According to vdW-DF3-opt2, Sb on the Si site (SbSi) in trigonal Hf<sub>3</sub>IrAl<sub>3</sub>Si<sub>2</sub> [P31m] (1 in 6) has a DOS within ~0.4 eV of E<sub>F</sub> of 0.615 states/eV per atom. According to PET-OMAD-S (machine-learned potential), the (100) surface of Ga8Al3 [C2/m] (8.5 Å film) (remark: doubtful: the cells may differ in a second way, such as a distortion that only some of them made, so their differences needn't come from the stated change) has a surface energy γ of 0.60 J m-2. At the r²SCAN+SOC level, Hf substituting for Ta in TaB [Cmcm] (1 in 14) shows a DOS within ~0.4 eV of E<sub>F</sub> of 0.168 states/eV per atom. According to SG4, a 2D slab of monoclinic Hf<sub>3</sub>S<sub>4</sub>Te<sub>2</sub> [C2/m] (2 layers) has a DOS within ~0.2 eV of E<sub>F</sub> of 0.158 states/eV per atom. According to PBEsol, the (010) surface plane of monoclinic SnGe<sub>5</sub> [P2<sub>1</sub>/m] (8.2 Å film, hydrogen-capped) has an E<sub>vac</sub> − E<sub>CBM</sub> of 3.62 eV. According to PBEsol, Sr on the Ca site (SrCa) in tetragonal CaCuPtGe<sub>2</sub> [I-4m2] (1 in 5) has a ΔE<sub>sub</sub> of 0.05 eV. According to r2SCAN, the (110) surface plane of cubic TiNbMnRu [F-43m] (4.3 Å film) (remark: doubtful) has a magnetic moment per atom of 0.72 μB per atom. At the HSE06 level, the (010) surface plane of monoclinic Pd<sub>5</sub>Au [C2/m] (16.6 Å film) (remark: doubtful: it includes the strain energy of another functional's geometry) shows a surface energy γ of 1.54 J m-2. According to r²SCAN+D3(BJ), a 2D slab of monoclinic InGaSSe [Cm] (2 layers) has a ⟨d<sub>NN</sub>⟩ of 2.424 angstrom, a thickness between the outermost atoms of 7.998 angstrom and a mean interlayer distance of 4.913 angstrom. According to r²SCAN+D4, orthorhombic Ag<sub>2</sub>O<sub>3</sub> [Fdd2] has a theoretical largest energy gap near the Fermi level of 0.719 eV and a theoretical occupied-unoccupied gap of 0.719 eV. According to r2SCAN, orthorhombic Sc<sub>4</sub>Li<sub>2</sub>AlGa<sub>3</sub> [Amm2] has an E<sub>f</sub> of -0.45 eV atom⁻¹. According to r2SCAN, the (100) surface plane of orthorhombic V<sub>3</sub>W<sub>3</sub>Mo<sub>2</sub> [Immm] (6.1 Å film) has a work function φ of 4.03 eV. At the r²SCAN+SOC level, rhombohedral La<sub>2</sub>IrAg [R-3m] shows a volume per atom of 29.0 Å^3/atom. According to EAM (force field), Cu$_4$MoTaTi$_6$ [#139] (remark: doubtful: it relaxed to a cell whose proportions differ from the given one's by over 8%) has a G<sub>Hill</sub> of 46.55 GPa, a VRH-averaged elastic modulus E of 124.4 GPa, a maximum phonon frequency at Γ (simulation cell) of 275.9 cm⁻¹, a ν<sub>H</sub> of 0.336, a longitudinal acoustic velocity (polycrystalline average) of 5.099 km/s and a v<sub>t</sub> (polycrystal) of 2.532 km/s. According to r2SCAN, substitutional Pt (PtNb) in body-centered cubic Nb (1 in 32) has a DOS within ~0.4 eV of E<sub>F</sub> of 1.249 states/eV per atom. At the PBEsol level, a neutral V$_{\mathrm{Ba}}$ center in UMgBa$_{2}$O$_{6}$ [No. 225] (40-atom host supercell) shows a net spin magnetisation per cell of 2 μ_B and a max. atomic spin moment m<sub>s</sub> of 0.074 μ_B. At the rev-vdW-DF2 level, the (110) surface plane of tetragonal BeSnSb<sub>2</sub> [I-42d] (19.2 Å film) (remark: doubtful) shows a work function φ of 4.66 eV. At the HSE06 level, the (11-20) surface plane of trigonal CdZn<sub>3</sub>Se<sub>3</sub>Te [P3m1] (10.3 Å film) shows a surface energy γ of 0.15 J m-2. At the HISS level, the (11-20) surface plane of rhombohedral KScS<sub>2</sub> [R-3m] (9.5 Å film) shows an E<sub>vac</sub> − E<sub>CBM</sub> of 2.13 eV. At the PBEsol level, a neutral Sb antisite on the Rh site (SbRh) (5-fold site) in tetragonal Ba<sub>2</sub>Rh<sub>3</sub>PdSb<sub>4</sub> [P-4m2] (30-atom cell) shows a DOS within ~0.4 eV of E<sub>F</sub> of 0.573 states/eV per atom. At the PBEsol level, monoclinic La<sub>3</sub>Pt<sub>3</sub>InGaSn [Pm] shows a DOS within ~0.4 eV of E<sub>F</sub> of 0.560 states/eV per atom, a G<sub>Hill</sub> of 40.97 GPa, a VRH-averaged elastic modulus E of 108.4 GPa, a maximum phonon frequency at Γ (simulation cell) of 171.0 cm⁻¹, a La<sub>3</sub>Pt<sub>3</sub>InSn<sub>2</sub>–La<sub>3</sub>Pt<sub>3</sub>InGa<sub>2</sub> mixing energy (Amm2 endmembers as reference) of 1.381 meV per atom and a ν<sub>H</sub> of 0.323. According to MACE-MPA-0 (machine-learned potential), Co substituting for Ru in YRuP [P-62m] (1 in 9) has a ΔE<sub>sub</sub> of 0.42 eV. According to HSE06, a 2D slab of TaWS<sub>3</sub>Se has a DOS within ~0.4 eV of E<sub>F</sub> of 0.266 states/eV per atom. According to LDA, the (100) surface plane of orthorhombic Ag<sub>2</sub>GeSSe<sub>2</sub> [Cmc2<sub>1</sub>] (6.1 Å film) has a VBM depth below vacuum of 5.68 eV.